{"compound": "Mo3Si film grown by thermal ALD from sequential Mo(C6H6)2 and Si3H8 exposures, in that order, on Si-terminated Mo3Si(110)", "system": "doses: 10 Pa for 2 s then 100 Pa for 10 s, with 5 s purges", "method": "a mean-field microkinetic model on optB88-vdW//rev-vdW-DF2 (worse than guessing on published processes)", "remark": "this model missed its lab check; the model has no sink for the precursor's carbon, so any that stays limits growth; no growth of Mo3Si, with solid C favoured; that may be false, as this functional puts deposition too far uphill", "net Mo growth per cycle (300 °C) [atoms/nm²]": 0.00, "net Si growth per cycle (300 °C) [atoms/nm²]": 0.00}